Calculated properties

With r2SCAN, we obtain for NbV₆Sn₆ (No. 191) a DOS at E_F with SOC of 0.41 per eV per atom.
Calculations on VCr₄Ir₅ (No. 123) with r2SCAN yield a DOS at E_F with SOC of 1.14 per eV per atom and an atomisation energy per atom including spin-orbit effects of 5.35 eV/atom.
Calculations on Ta₃Mo₂ (No. 139) with r2SCAN yield a DOS at E_F with SOC of 0.85 per eV per atom.
With r2SCAN, we obtain for Mn₂RhIr₆ (No. 12) a DOS at E_F with SOC of 0.88 per eV per atom and an atomisation energy per atom including spin-orbit effects of 5.77 eV/atom.